{"compound": "Bi2MgO2F4", "space_group": "Pbca", "method": "HSE06", "computed bandgap [eV]": 4.44}
{"compound": "CGaTi2 MAX phase", "system": "spin-orbit: if heavy", "method": "phonons alone in r2SCAN, at 300 K", "phonon-limited electrical resistivity at 300 K (r2SCAN, including any spin-orbit correction) [uOhm cm]": 14.70, "electronic mean free path ℓ at T = 300 K from r²SCAN, with any spin–orbit coupling correction included [nm]": 11.7}
{"compound": "behierite (tantalum borate)", "system": "temperature: 300", "method": "r2SCAN", "κ_L,c(300 K) from DFT (r2SCAN) + phonon BTE [W m⁻¹ K⁻¹]": 51.78}
{"compound": "NiPtS2", "space_group": "Pmna, No. 53", "system": "(010) facet, spin polarisation off", "method": "r2SCAN", "remark": "may be polar", "specific surface energy [J/m^2]": 1.31}